DFT results

TM predicts that IrGa2 in C2/m has a density of states within about 0.2 eV of the Fermi level of 0.243 states/eV per atom.
r²SCAN gives Hf2MnCo3 in R-3m (-1% biaxial strain in the (0001) plane) a density of states within about 0.2 eV of the Fermi level of 0.634 states/eV per atom, a spin polarisation near the Fermi level of -25.33 % and a largest spin moment on one atom of 2.815 μB.
HSE06 predicts that orthorhombic InTa₇ in Cmmm, no. 65 (P = 6 GPa) has a density of states within about 0.2 eV of the Fermi level of 0.569 states/eV per atom.
vdW-DF3-opt2 gives ZrRhAl5 in P4/mmm (-2.4% biaxial strain in the (100) plane) a density of states within about 0.2 eV of the Fermi level of 0.328 states/eV per atom, an energy relative to the unstrained cell of 17.48 meV/atom and a mean in-plane stress, positive in tension of -7.035 GPa.